r2SCAN+D3(BJ) predicts that AlNbO4 [I-4m2, #119] (initially I-4m2) has an average volume per atom of 11.3 Å^3/atom.
PET-OMAD-S (machine-learned potential) gives GaAlNSb [Pmc21, #26] an average volume per atom of 18.2 Å^3/atom.